Simulation summary

Task: estimate the r2SCAN meta-GGA result for Hf2Cr3Al (R-3m, no. 166).
Answer: mean Bader basin volume (Hf) 16.9 Å³, mean Bader basin volume (Cr) 17.0 Å³ and mean Bader basin volume (Al) 15.8 Å³

Q: What does r2SCAN+U give for NaCo2As3O10 (P-1, no. 2)?
A: The mean Bader basin volume (Na) is 9.1 Å³, the mean Bader basin volume (Co) is 9.3 Å³, the mean Bader basin volume (As) is 7.6 Å³ and the mean Bader basin volume (O) is 14.9 Å³.

Task: estimate the r2SCAN+U result for Cs2AcPu3O12 (C2/m, no. 12).
Answer: mean Bader basin volume (Cs) 35.9 Å³, mean Bader basin volume (Ac) 21.4 Å³, mean Bader basin volume (Pu) 13.9 Å³ and mean Bader basin volume (O) 15.4 Å³

Task: estimate the r2SCAN meta-GGA result for Ti2SiN (P63/mmc).
Answer: mean Bader basin volume (Ti) 9.1 Å³, mean Bader basin volume (Si) 19.6 Å³ and mean Bader basin volume (N) 11.1 Å³

Task: estimate the r2SCAN meta-GGA result for BaSrCaAg (P4mm, no. 99).
Answer: mean Bader basin volume (Ba) 38.8 Å³, mean Bader basin volume (Sr) 47.2 Å³, mean Bader basin volume (Ca) 33.6 Å³ and mean Bader basin volume (Ag) 45.5 Å³

Q: What does r2SCAN+rVV10 give for BiClF8 (P-1)?
A: The mean Bader basin volume (Bi) is 11.7 Å³, the mean Bader basin volume (Cl) is 14.0 Å³ and the mean Bader basin volume (F) is 14.8 Å³.

Task: estimate the r2SCAN+rVV10 result for Ag2HgSeCl2 (Cmc21).
Answer: mean Bader basin volume (Ag) 20.8 Å³, mean Bader basin volume (Hg) 23.5 Å³, mean Bader basin volume (Se) 26.7 Å³ and mean Bader basin volume (Cl) 25.7 Å³

Task: estimate the r2SCAN meta-GGA result for Ca6In5Ga (Cmmm, no. 65).
Answer: mean Bader basin volume (Ca) 15.5 Å³, mean Bader basin volume (In) 40.3 Å³ and mean Bader basin volume (Ga) 36.9 Å³

Task: estimate the r2SCAN meta-GGA result for Y2Sc3Ru2 (C2/m).
Answer: mean Bader basin volume (Y) 19.0 Å³, mean Bader basin volume (Sc) 15.9 Å³ and mean Bader basin volume (Ru) 36.4 Å³

Q: What does r2SCAN meta-GGA give for BaMg2Zn9 (R-3m, no. 166)?
A: The mean Bader basin volume (Ba) is 23.9 Å³, the mean Bader basin volume (Mg) is 7.3 Å³ and the mean Bader basin volume (Zn) is 19.4 Å³.

Task: estimate the r2SCAN+rVV10 result for Rb2Mn3S4 (Ibam, no. 72).
Answer: mean Bader basin volume (Rb) 26.5 Å³, mean Bader basin volume (Mn) 13.2 Å³ and mean Bader basin volume (S) 30.9 Å³

Task: estimate the r2SCAN+U result for SrPuIrO6 (P-31c, no. 163).
Answer: mean Bader basin volume (Sr) 17.8 Å³, mean Bader basin volume (Pu) 15.4 Å³, mean Bader basin volume (Ir) 11.4 Å³ and mean Bader basin volume (O) 15.4 Å³

Task: estimate the r2SCAN+rVV10 result for C7H5ONS (P2_1, no. 4).
Answer: mean Bader basin volume (C) 10.1 Å³, mean Bader basin volume (H) 5.8 Å³, mean Bader basin volume (O) 13.6 Å³, mean Bader basin volume (N) 13.3 Å³ and mean Bader basin volume (S) 31.3 Å³

Q: What does r2SCAN meta-GGA give for SrIrIn6 (P4/mmm, no. 123)?
A: The mean Bader basin volume (Sr) is 22.0 Å³, the mean Bader basin volume (Ir) is 25.7 Å³ and the mean Bader basin volume (In) is 26.2 Å³.

Q: What does r2SCAN meta-GGA give for RhPt2Bi4 (C2/m, no. 12)?
A: The mean Bader basin volume (Rh) is 19.0 Å³, the mean Bader basin volume (Pt) is 23.6 Å³ and the mean Bader basin volume (Bi) is 25.9 Å³.

Q: What does r2SCAN meta-GGA give for ScVSn (P4/nmm, no. 129)?
A: The mean Bader basin volume (Sc) is 12.7 Å³, the mean Bader basin volume (V) is 15.5 Å³ and the mean Bader basin volume (Sn) is 33.5 Å³.

Q: What does r2SCAN meta-GGA give for Li2PbMg3O6 (C2/m, no. 12)?
A: The mean Bader basin volume (Li) is 3.1 Å³, the mean Bader basin volume (Pb) is 13.1 Å³, the mean Bader basin volume (Mg) is 4.5 Å³ and the mean Bader basin volume (O) is 14.4 Å³.

Q: What does r2SCAN meta-GGA give for Sc2MgH2 (I4/mmm, no. 139)?
A: The mean Bader basin volume (Sc) is 13.9 Å³, the mean Bader basin volume (Mg) is 27.3 Å³ and the mean Bader basin volume (H) is 9.0 Å³.

Q: What does r2SCAN+rVV10 give for Ag3AsSe4 (Pmn2_1, no. 31)?
A: The mean Bader basin volume (Ag) is 21.5 Å³, the mean Bader basin volume (As) is 18.0 Å³ and the mean Bader basin volume (Se) is 28.5 Å³.

Q: What does r2SCAN meta-GGA give for Mg6Rh2Pt (P42/mnm)?
A: The mean Bader basin volume (Mg) is 6.6 Å³, the mean Bader basin volume (Rh) is 40.9 Å³ and the mean Bader basin volume (Pt) is 30.9 Å³.

Q: What does r2SCAN meta-GGA give for Ta6Zn7 (R-3m, no. 166)?
A: The mean Bader basin volume (Ta) is 17.1 Å³ and the mean Bader basin volume (Zn) is 13.7 Å³.

Task: estimate the r2SCAN meta-GGA result for TiCrRuAl (F-43m, no. 216).
Answer: mean Bader basin volume (Ti) 9.8 Å³, mean Bader basin volume (Cr) 13.8 Å³, mean Bader basin volume (Ru) 24.9 Å³ and mean Bader basin volume (Al) 8.3 Å³

Task: estimate the r2SCAN meta-GGA result for La2Co2Sn2C (C2/m, no. 12).
Answer: mean Bader basin volume (La) 22.6 Å³, mean Bader basin volume (Co) 16.2 Å³, mean Bader basin volume (Sn) 27.1 Å³ and mean Bader basin volume (C) 13.0 Å³

Q: What does r2SCAN+rVV10 give for Tl3Tb2ErSe6 (C2/m, no. 12)?
A: The mean Bader basin volume (Tl) is 30.3 Å³, the mean Bader basin volume (Tb) is 17.0 Å³, the mean Bader basin volume (Er) is 15.7 Å³ and the mean Bader basin volume (Se) is 33.4 Å³.

Q: What does r2SCAN+rVV10 give for Rb4KTl3Br8 (R-3m, no. 166)?
A: The mean Bader basin volume (Rb) is 29.2 Å³, the mean Bader basin volume (K) is 22.4 Å³, the mean Bader basin volume (Tl) is 33.8 Å³ and the mean Bader basin volume (Br) is 45.2 Å³.

Q: What does r2SCAN+rVV10 give for KSnBr3 (potassium tin tribromide) (Cmcm, no. 63)?
A: The mean Bader basin volume (K) is 21.7 Å³, the mean Bader basin volume (Sn) is 23.4 Å³ and the mean Bader basin volume (Br) is 39.8 Å³.

Task: estimate the r2SCAN meta-GGA result for Hf2Ru3Al (P4/mmm).
Answer: mean Bader basin volume (Hf) 12.4 Å³, mean Bader basin volume (Ru) 20.9 Å³ and mean Bader basin volume (Al) 6.7 Å³

Task: estimate the r2SCAN+rVV10 result for ordered CdTe0.2S0.8 (I-4m2, no. 119).
Answer: mean Bader basin volume (Cd) 21.3 Å³, mean Bader basin volume (Te) 41.4 Å³ and mean Bader basin volume (S) 29.9 Å³

Q: What does r2SCAN meta-GGA give for CrPaSe4 (C2/c)?
A: The mean Bader basin volume (Cr) is 11.1 Å³, the mean Bader basin volume (Pa) is 19.8 Å³ and the mean Bader basin volume (Se) is 27.4 Å³.

Task: estimate the r2SCAN meta-GGA result for Zr3Pt3Sb4 (I-43d).
Answer: mean Bader basin volume (Zr) 14.8 Å³, mean Bader basin volume (Pt) 23.5 Å³ and mean Bader basin volume (Sb) 24.0 Å³

Task: estimate the r2SCAN meta-GGA result for BaSiF6 (barium fluorosilicate) (R-3m, no. 166).
Answer: mean Bader basin volume (Ba) 22.7 Å³, mean Bader basin volume (Si) 2.3 Å³ and mean Bader basin volume (F) 13.2 Å³

Q: What does r2SCAN+U give for Cd2Cr3O8 (P-1, no. 2)?
A: The mean Bader basin volume (Cd) is 15.2 Å³, the mean Bader basin volume (Cr) is 6.9 Å³ and the mean Bader basin volume (O) is 12.3 Å³.